Simulation summary

CsScMnBr6(11-20) slab (P312), 10.2 Å film by PBEsol+DMFT -> maximum PM-phase persistent d-shell moment 4.873 μB, max. instantaneous d moment 4.886 μB